DFT results

F-43m AlSb(110) on Fm-3m CaTe(100) / r2SCAN+rVV10 with HSE06 band edges / valence-band offset (AlSb minus CaTe) 0.422 eV / conduction-band offset (AlSb minus CaTe) -0.0479 eV
I4/mcm CuAl2(101) on Fm-3m RbCl(100) / r2SCAN+rVV10 with HSE06 band edges (remark: this method failed a lab check: a barrier's change between two metals on one substrate) / Ec − EF at the interface 2.60 eV / EF − Ev at the interface 3.69 eV